Calculations on an O atom (bonded to 2 Ga and 2 Zn; 2.52 Å from the defect) at interstitial H (charge -1; as H on metal; nearest metals Ga at 1.7 Å, In at 2.3 Å, Ga at 2.5 Å, Ga at 2.6 Å and Zn at 3.1 Å) in amorphous InGaZnO4 (cooled at 270 K/ps) with HSE06 on r²SCAN geometries (remark: such values missed their lab check; a learned potential made the glass; usually not the lowest form at this charge) yield a ¹⁷O NMR quadrupolar coupling parameter C_Q of 3.88 MHz.